Calculated properties

r2SCAN run on CuO3V in #8 finished: average QTAIM atomic volume of Cu = 13.2 Å3, average QTAIM atomic volume of V = 8.1 Å3, average QTAIM atomic volume of O = 16.2 Å3
r2SCAN+rVV10 run on C16H18CuN4O12 in #2 finished: average QTAIM atomic volume of N = 14.0 Å3, average QTAIM atomic volume of H = 3.4 Å3, average QTAIM atomic volume of Cu = 9.6 Å3, average QTAIM atomic volume of C = 7.9 Å3, average QTAIM atomic volume of O = 16.0 Å3